Formula & Symmetry & Case & Method & Computed smallest direct gap [eV] \\
\hline
RaAuSeF & P4/nmm & -1% biaxial strain in the (110) plane & B1WC & 1.105 \\
AgCNSe & Pnnm & - & GW (G0W0 from HSE06) & 3.722 \\
Ba$_{2}$AgP & R3m & - & GGA-PBEsol & 0.961 \\
AuCl & I41/amd & +3% biaxial strain in the (001) plane, other dimensions held & PBEsol+D3(BJ) & 1.901 \\
scandium disilicate & P2$_{1}$/c & - & r2SCAN meta-GGA & 5.411 \\
SrYAgSe$_{3}$ & Cmcm & - & GGA-PBEsol & 1.509 \\
Sc$_{3}$AlO$_{6}$ & P$\bar{3}$m1 & - & evGW@r²SCAN & 5.864 \\
BaSe2 & I4/mcm & on the lattice of CaSe2 & SOGGA11 & 1.252 \\